* AuZn₅ in P6̄2m, Zn-site Al (Al_Zn) (next to 3 Au and 9 Zn), 6.67% Al: DFT (PBEsol) mean density of states in a window of roughly ±0.4 eV centred on E_F 0.199 states/eV per atom
* AgCu4 in C2/m, (001) surface, 12.4 Å film: EAM (force field) γ_surf 1.5 J/m²
* Sc₂BiO₂ in I4/mmm: DFT (r2SCAN) lattice parameter a 3.658 Å, cell parameter along the c axis 12.79 Å, density ρ 6.418 g/cm3, average nearest-neighbour interatomic distance 2.342 Å, separation of the closest pair of atoms 2.076 Å
* LaAuGe in P6̄m2, Ge-site In (In_Ge), 1 in 12: DFT (PBEsol) substitutional energy 0.6 eV
* Ru₂PtNi in R3m: DFT (PBEsol) mean density of states in a window of roughly ±0.2 eV centred on E_F 1.268 states/eV per atom, ⟨v_F⟩ 3.667 10⁵ m/s
* ordered Mg₀.₈Zn₀.₂In (101) in P4/mmm, 6.3 Å film: hybrid DFT (HSE06) (remark: doubtful) mean density of states in a window of roughly ±0.2 eV centred on E_F 0.300 states/eV per atom
* ordered GeS₀.₁₂₅Se₀.₈₇₅ in Cm, Se-site Bi (Bi_Se) (site 1 of 5), 1 in 14: r2SCAN+rVV10 substitutional energy 2.0 eV
* ordered AlAs₀.₂₅Sb₀.₇₅ in I4̄2m, neutral vacancy on the Sb sublattice (V_Sb) (site 3 of 3), 32-atom cell: rMGGAC (remark: doubtful) cell spin magnetic moment 0.333 μB, maximum site-projected spin moment 0.038 μB
* CuCoGaO₄ in Imma, Co-site Mn (Mn_Co), 1 in 4: r2SCAN+rVV10 (remark: not the ground state; doubtful) mean density of states in a window of roughly ±0.4 eV centred on E_F 0.300 states/eV per atom, spin polarisation near the Fermi level -31.70 %, cell spin magnetic moment 14.09 μB, maximum site-projected spin moment 3.789 μB
* ordered YAs₀.₇₅Sb₀.₂₅ in Cmmm: DFT (r2SCAN) lattice parameter a 8.391 Å, length of lattice vector b 11.85 Å, cell parameter along the c axis 4.181 Å, density ρ 5.609 g/cm3, average nearest-neighbour interatomic distance 2.931 Å, average nearest-neighbor distance around As (CN = 6) 2.941 Å
* MnCuIn₂ in P4/mmm: hybrid DFT (HSE06) (remark: doubtful: it relaxed to a cell whose proportions differ from the given one's by over 8%) atomic volume 19 Å^3/atom
* Sc2In3N5 in R3m, (11-20) surface, 7.0 Å film: hybrid DFT (HSE06) calculated E_gap 1.9 eV
* Mn2Ge in Fmmm: DFT (PBEsol) mean density of states in a window of roughly ±0.4 eV centred on E_F 0.989 states/eV per atom, spin polarisation near the Fermi level 18.38 %, maximum site-projected spin moment 2.343 μB
* V₃Mo₂Ru (101) in P4/mmm, 11.4 Å film: DFT (PBEsol) mean density of states in a window of roughly ±0.2 eV centred on E_F 0.813 states/eV per atom
* Pb₂CdTe₃ in Immm, neutral vacancy on the Cd sublattice (V_Cd), 30-atom cell: DFT (PBEsol) calculated HOMO-LUMO gap 0.000 eV
* AgMnO₂ (100) in C2/m, 10.7 Å film: DFT (r2SCAN) (remark: not the ground state) magnetization M 1.0 μ_B/atom
* Li₂HgSiSe₄ (100) in I4̄2m, 14.3 Å film: EV93 electron affinity 3.7 eV
* CrPd₅Te in P4/mmm, Te-site S (S_Te), 1 in 4: DFT (PBEsol) (remark: not the ground state) mean density of states in a window of roughly ±0.4 eV centred on E_F 0.858 states/eV per atom, spin polarisation near the Fermi level 62.85 %, cell spin magnetic moment 14.58 μB, maximum site-projected spin moment 3.240 μB
* ferroelectric LiNbO3 in R3c, Pt substituting for Li, 1 in 14: DFT (r2SCAN) cell spin magnetic moment 1 μB, maximum site-projected spin moment 0.737 μB
* Hf₂NiCu₃Al₂ (112̄0) in P3m1, 10.4 Å film: r2SCAN+rVV10 electron work function 4.6 eV
* δ-Mn₂GeO₄: DFT (LDA) (remark: not the ground state) magnetization M 1.4 μ_B/atom
* CsHS in I4/m, S-site Sb (Sb_S), 1 in 8: DFT (r2SCAN) lattice parameter a 8.478 Å, cell parameter along the c axis 9.209 Å, average nearest-neighbor distance at the doped site 1.740 Å, ΔV/V (per-atom volumes) 4.807 %
* ordered Hf₀.₂₅Zr₀.₅Ti₀.₂₅O₂ in P4̄2m, neutral Li interstitial (Liᵢ), 24-atom cell: MGGAC cell spin magnetic moment 1 μB, maximum site-projected spin moment 0.464 μB
* Nb₃WCN₃ (112̄0) in P3m1, 7.3 Å film: hybrid DFT (HSE06) calculated E_gap 0.0 eV
* Hf₆RuAl₂ in P6̄2m, neutral vacancy on the Al sublattice (V_Al), 27-atom cell: DFT (PBEsol) mean density of states in a window of roughly ±0.4 eV centred on E_F 1.003 states/eV per atom
* SrHI in P4/nmm: rev-vdW-DF2 calculated direct gap E_g,dir 3.904 eV
* Zr5TiC6 in C2/m, (100) surface, 13.8 Å film: HISS mean density of states in a window of roughly ±0.2 eV centred on E_F 0.087 states/eV per atom
* CdGeN₂ (110) in I4̄2d, 6.9 Å film: vdW-DF-C09 electron affinity 4.5 eV
* ordered NbW₀.₂Mo₀.₈ (101) in P4/mmm, 9.4 Å film: DFT (PBEsol) γ_surf 3.4 J/m²
* Ba₂Y₂Bi₂S (100) in I4/mmm, 10.3 Å film: HSE12s calculated E_gap 0.0 eV
* Al3PAs2 in P63mc, (10-10) surface, 10.3 Å film: DFT (PBEsol) γ_surf 0.8 J/m²
* NbPt in P4/mmm, Nb-site Zr (Zr_Nb), 1 in 16: DFT (r2SCAN) mean density of states in a window of roughly ±0.4 eV centred on E_F 0.598 states/eV per atom